- Ag<sub>2</sub>F<sub>8</sub>Mg (P2<sub>1</sub>/c), anion: F: r²SCAN energy of hydrolysis to HF -2.75 eV per H₂O